GGA-PBEsol gives Ru_Zr (12-fold site) in Zr5Te4 (space group I4/m) (substitution level 1/15) a N(E) within ~0.4 eV of EF of 0.637 states/eV per atom. HSEsol predicts that V_Si^0 (site 2 of 7) in Sn4GeSi7 (space group Cm) (36 atoms/cell) has a N(E) within ~0.4 eV of EF of 0.129 states/eV per atom. optB86b-vdW predicts that Zr3Ti3Ge2P (space group P-62m) has a N(E) within ~0.4 eV of EF of 0.518 states/eV per atom. GGA-PBEsol gives Ta2Nb4CN5 (space group Pmm2) a N(E) within ~0.4 eV of EF of 0.304 states/eV per atom. DFT-LDA predicts that Li_i^0 in Sb3AsTe3 (space group C2/m) (42 atoms/cell) has a N(E) within ~0.4 eV of EF of 0.337 states/eV per atom. GGA-PBEsol gives Au3Zn13 (space group Amm2) (remark: doubtful) a N(E) within ~0.4 eV of EF of 0.271 states/eV per atom. r²SCAN predicts that Mn substituting for Ir (site 3 of 3) in WIr2Co (space group Amm2) (1 in 16) (remark: doubtful) has a N(E) within ~0.4 eV of EF of 0.504 states/eV per atom, a degree of spin polarisation around EF of 7.94 %, a M_tot per cell of 8.17 μB and a max. atomic spin moment ms of 1.378 μB. rev-vdW-DF2 predicts that Mo3ReS6Te2 (space group Pmm2) has a N(E) within ~0.4 eV of EF of 0.264 states/eV per atom. GGA-PBEsol gives ZrNbB2 (space group Amm2) a N(E) within ~0.4 eV of EF of 0.440 states/eV per atom. GGA-PBEsol gives V_Ni^0 in Y5NiPb3 (space group P6_3/mcm) (36 atoms/cell) a N(E) within ~0.4 eV of EF of 0.747 states/eV per atom. DFT-LDA predicts that Fe_P^0 in ScFe2CP (space group Cmcm) (30 atoms/cell) has a N(E) within ~0.4 eV of EF of 0.628 states/eV per atom. SG4 gives V2NiRh (space group Cmcm) a N(E) within ~0.4 eV of EF of 1.124 states/eV per atom.